DFT results

| Compound | Symmetry | System | Functional | Remark | Result | expt. |
|---|---|---|---|---|---|---|
| rhombohedral AlGa₃In₂O₁₂Y₂ | R3 | - | PBE | doubtful: it includes the strain energy of another functional's geometry | energy of mixing from YInGa2O6 and YInAl2O6 in the R3 structure 0.491 meV/atom | - |
| zinc-blende AlP | - | (110) surface, 3.9 Å film | PBE+D3(BJ) | - | surface energy 1.00 J/m2 | - |
| hexagonal ordered InSe₀.₅S₀.₅ | P6₃mc | ultrathin sheet, 1 layer | LDA | doubtful: it includes the strain energy of another functional's geometry | formation energy -0.51 eV/atom | - |
| HfTiO4 | Pmc21 | - | PBEsol | - | density 4.395 g/cm³; mean distance to the nearest neighbour 1.891 Å; lattice constant a 3.850 Å; lattice constant b 9.294 Å; lattice constant c 6.132 Å; mean distance from Hf to its 5 nearest neighbours 2.003 Å | HfTiO4 (Pbcn): density 7.21 g/cm³ |
| Al3GaN4 | Pm-3m | C substituting for N (next to 6 Al), 1 in 16 | HSE06 | doubtful | net spin moment of the cell 1 μB | - |
| triclinic Ba₄Ge₃O₁₂Si | P1 | - | MACE-MPA-0 (machine-learned potential) | - | bulk modulus 49 GPa | - |
| rock-salt PbTe | Fm3̄m | (001) surface, 6.4 Å film | PBEsol | - | ionization energy 4.49 eV | PbTe (Fm-3m): ionisation energy 5 eV (photoemission threshold) |
| TiBrCl | P4/nmm | - | PBEsol | - | net magnetic moment 0.67 μB/atom | - |
| beta-BeO | - | neutral O vacancy defect, 32-atom cell, O-rich | r2SCAN | - | formation energy 7.93 eV | - |
| tetragonal BrO₂PbSb | I4mm | (100) surface, 7.9 Å film | PBE | - | mean distance to the nearest neighbour 2.342 Å; distance between the film's outermost nuclei 6.341 Å; shortest distance between two atoms 1.979 Å | - |
| Li2AuNiO4 | I-4m2 | (100) surface, 6.5 Å film | r2SCAN | - | density of states within about 0.2 eV of the Fermi level 0.305 states/eV per atom | - |
| Janus PtSSe | P3m1 | neutral S interstitial, 27-atom cell | PBE | - | density of states within about 0.4 eV of the Fermi level 0.279 states/eV per atom | - |
| Nb2WCN2 | P3m1 | - | PBE | - | density of states within about 0.4 eV of the Fermi level 0.175 states/eV per atom | - |
| hexagonal MoS₄V | P6̄m2 | Sb substitutional on S (next to 3 Mo), 1 in 16 | LDA | - | density of states within about 0.4 eV of the Fermi level 0.522 states/eV per atom; net spin moment of the cell 0.000 μB; largest spin moment on one atom 0.000 μB | - |
| tetragonal AsSiTa | P4/nmm | (100) surface, 8.7 Å film | PBEsol | - | work function 4.65 eV | - |
| rhombohedral S₄Se₂TeZn₇ | R3m | In substitutional on Zn (site 5 of 7), 1 in 21 | AM05 | doubtful: it includes the strain energy of another functional's geometry | substitution energy 1.43 eV | - |